Computed values

crystal, symmetry, system, experiment, theory, remark, result
InGaAsSb, R3m, "(0001) biaxial strain, ε = +1%", -, PBE, -, average DOS within approximately ±0.2 eV of the Fermi level 0.114 states/eV per atom; total energy per atom referenced to zero strain 1.588 meV atom⁻¹; avg. in-plane stress (+ = tension) 0.836 GPa
CaCu5, P6/mmm, -, -, PBEsol, -, average DOS within approximately ±0.2 eV of the Fermi level 0.428 states/eV per atom
BaSb2, P21/m, -, -, WC, -, average DOS within approximately ±0.2 eV of the Fermi level 0.166 states/eV per atom
MgInB2C2, Pmm2, -, -, revTPSS, -, average DOS within approximately ±0.2 eV of the Fermi level 0.176 states/eV per atom
WAlN2, P3m1, +1.2% biaxial strain in the (0001) plane, -, r2SCAN, -, average DOS within approximately ±0.2 eV of the Fermi level 0.666 states/eV per atom; Fermi velocity averaged over the Fermi surface 2.358 10⁵ m/s; total energy per atom referenced to zero strain 4.521 meV atom⁻¹; avg. in-plane stress (+ = tension) 5.588 GPa
SrCaRu2O6, I-42m, -, -, r2SCAN, -, average DOS within approximately ±0.2 eV of the Fermi level 0.275 states/eV per atom; spin polarization near E_F -95.62 %; max. atomic spin moment m_s 1.429 μ_B
Mn6O, P-31m, uniaxially strained by +1% along [0001], -, r2SCAN, -, average DOS within approximately ±0.2 eV of the Fermi level 1.048 states/eV per atom; total energy per atom referenced to zero strain 0.990 meV atom⁻¹; uniaxial stress σ (positive in tension) 3.115 GPa
delta′-Ti2N, I41/amd, "-2.4% biaxial strain in the (001) plane, other dimensions held", -, LDA, -, average DOS within approximately ±0.2 eV of the Fermi level 0.389 states/eV per atom
NiAl3, I4/mmm, -, -, PBE, -, "average DOS within approximately ±0.2 eV of the Fermi level 0.506 states/eV per atom; Fermi velocity averaged over the Fermi surface 6.760 10⁵ m/s; orientationally averaged unscreened plasma frequency 7.239 eV; ab-plane unscreened plasma frequency 7.344 eV; unscreened plasma frequency along c 7.025 eV; product of resistivity and electron mean free path, averaged over directions 7.282 10⁻¹⁶ Ω m²"
RuCoH3, Cmcm, lattice parameters set to ZrCoH3 values, -, revPBE, -, average DOS within approximately ±0.2 eV of the Fermi level 0.642 states/eV per atom; spin polarization near E_F -60.58 %; max. atomic spin moment m_s 1.697 μ_B
Pt6GeIn, P4/mmm, at 1.5 GPa, -, PBEsol, -, average DOS within approximately ±0.2 eV of the Fermi level 0.505 states/eV per atom
TiVO4, -, "two-dimensional (2D) nanosheet, biaxial in-plane strain ε = +0.8%", -, PBE, -, average DOS within approximately ±0.2 eV of the Fermi level 0.584 states/eV per atom; spin polarization near E_F 99.94 %; max. atomic spin moment m_s 0.936 μ_B
LaAl4, I4/mmm, lattice parameters set to SrAl4 values, -, r2SCAN, -, average DOS within approximately ±0.2 eV of the Fermi level 0.495 states/eV per atom
SnSTe, -, sheet, -, PBE, -, average DOS within approximately ±0.2 eV of the Fermi level 0.350 states/eV per atom; average in-plane Young's modulus of the sheet 20.70 N/m
InGa2Bi3, P3m1, "(0001) biaxial strain, ε = -0.8%", -, PBEsol+D3, -, average DOS within approximately ±0.2 eV of the Fermi level 0.113 states/eV per atom
CrTiN2, P4/mmm, uniaxially strained by +2.4% along [001], -, PBEsol, -, average DOS within approximately ±0.2 eV of the Fermi level 0.407 states/eV per atom; Fermi velocity averaged over the Fermi surface 4.912 10⁵ m/s; spin polarization near E_F 4.30 %; max. atomic spin moment m_s 2.332 μ_B; total energy per atom referenced to zero strain 8.660 meV atom⁻¹; uniaxial stress σ (positive in tension) 12.54 GPa
FeCo2CSn, P4/mmm, "(001) biaxial strain, ε = +1.5%", -, PBEsol, -, average DOS within approximately ±0.2 eV of the Fermi level 0.842 states/eV per atom; spin polarization near E_F -2.09 %; max. atomic spin moment m_s 1.060 μ_B
LiAlPb2O6, P4/mmm, -, -, PBE, doubtful, average DOS within approximately ±0.2 eV of the Fermi level 0.185 states/eV per atom
Pt2GaSb, Pmn21, "+2.4% biaxial strain in the (001) plane, other dimensions held", -, WC, -, average DOS within approximately ±0.2 eV of the Fermi level 0.290 states/eV per atom; total energy per atom referenced to zero strain 20.39 meV atom⁻¹; avg. in-plane stress (+ = tension) 7.074 GPa
FeNiB2, Amm2, +0.75% shear strain between [001] and [010], -, WC, -, average DOS within approximately ±0.2 eV of the Fermi level 0.448 states/eV per atom; Fermi velocity averaged over the Fermi surface 3.058 10⁵ m/s; spin polarization near E_F 6.60 %; max. atomic spin moment m_s 0.948 μ_B
AlCu, R-3m, -, -, PBE, -, average DOS within approximately ±0.2 eV of the Fermi level 0.329 states/eV per atom; Fermi velocity averaged over the Fermi surface 9.242 10⁵ m/s
FeCoNi, Imm2, -, -, PBE, -, average DOS within approximately ±0.2 eV of the Fermi level 1.097 states/eV per atom; Fermi velocity averaged over the Fermi surface 2.510 10⁵ m/s; spin polarization near E_F -67.94 %; max. atomic spin moment m_s 2.543 μ_B
MnS, Fm-3m, at a pressure of 2 GPa, "MnS (α, Fm-3m) at ambient pressure: ordered moment = 5 μB (for Mn, low temperature, neutron diffraction)", r2SCAN, -, average DOS within approximately ±0.2 eV of the Fermi level 0.366 states/eV per atom; Fermi velocity averaged over the Fermi surface 6.621 10⁵ m/s; spin polarization near E_F 12.66 %; max. atomic spin moment m_s 4.212 μ_B
AgCuAl2, Pmm2, uniaxially strained by +4.5% along [001], -, PBE+D4, -, average DOS within approximately ±0.2 eV of the Fermi level 0.259 states/eV per atom; Fermi velocity averaged over the Fermi surface 8.444 10⁵ m/s; total energy per atom referenced to zero strain 7.379 meV atom⁻¹; uniaxial stress σ (positive in tension) 3.315 GPa